crystal  space group  functional  Re ε_r at 633 nm wavelength  imaginary part of the dielectric constant at a wavelength of 633 nm
GaAl14Si  No. 38  r2SCAN  -62  24
Ti5Ge2As2  Cmce  r2SCAN  1.5  15